First-principles data

When the reaction Sc(Me-amd)Cp2(g) + 1/3 Si3H8(g) → ScSi(s) + 2 CpH(g) + C2H4(g) + 2 HCN(g) + 11/6 H2(g) (Me-amd: N,N'-dimethylacetamidinate) is calculated with ωB97M-V with measured sublimation enthalpies and rev-vdW-DF2's formation energy of the solid (remark: this method missed its lab check), the ΔrH(298 K) is 5.61 eV. We ran ωB97M-V with measured sublimation enthalpies on the reaction 1/2 [RhCl(PF3)2]2(g) + 1/2 chd(g) → Rh(s) + 1/2 C6H6(g) + 2 PF3(g) + HCl(g) (chd: 1,3-cyclohexadiene) (remark: this method missed its lab check) and found that its ΔrH(298 K) is 0.52 eV. When the reaction Co(iPr-amd)2(g) + 24 H2O(g) → Co(s) + 12 CO2(g) + 4 HCN(g) + 39 H2(g) (iPr-amd: N,N'-diisopropylacetamidinate) is calculated with ωB97M-V with measured sublimation enthalpies (remark: this method missed its lab check), the ΔrH(298 K) is 19.26 eV. We ran ωB97M(2) with measured sublimation enthalpies on the reaction Ir(MeCp)(chd)(g) + 9/2 CH3OH(g) → Ir(s) + 6 C2H4(g) + 9/2 HCHO(g) (chd: 1,3-cyclohexadiene) (remark: the same calculation in ωB97M-V missed its lab check) and found that its ΔrH(298 K) is 6.27 eV. We ran ωB97M-V with measured sublimation enthalpies and rev-vdW-DF2's formation energy of the solid on the reaction 4/3 Al(CH3CH(CH2)CH3)3(g) + 1/2 [RhCl(CO)2]2(g) → RhAl(s) + 1/3 AlCl3(g) + 4 CH3C(CH2)CH3(g) + 2 CO(g) + 2 H2(g) (remark: this method missed its lab check) and found that its ΔrH(298 K) is 0.17 eV. We ran ωB97M-V with measured sublimation enthalpies on the reaction Ni(iPr-dad)2(g) + 6 N2H4(g) → Ni(s) + 16 HCN(g) + 20 H2(g) (iPr-dad: 1,4-diisopropyl-1,4-diazabutadiene) (remark: this method missed its lab check) and found that its ΔrH(298 K) is 17.79 eV. We ran ωB97M(2) with measured sublimation enthalpies on the reaction 1/2 [Al(N(CH3)2)3]2(g) + 1/2 [Cu(Me-amd)]2(g) → Cu(s) + Al(N(CH3)2)2(Me-amd)(g) + CH3NCH2(g) + 1/2 H2(g) (Me-amd: N,N'-dimethylacetamidinate) (remark: the same calculation in ωB97M-V missed its lab check) and found that its ΔrH(298 K) is 0.87 eV. We ran ωB97M-V with measured sublimation enthalpies on the reaction MoO2(acac)2(g) + 11/2 O2(g) → Mo(s) + 10 CO(g) + 7 H2O(g) (acac: acetylacetonate) (remark: this method missed its lab check) and found that its ΔrH(298 K) is -16.15 eV.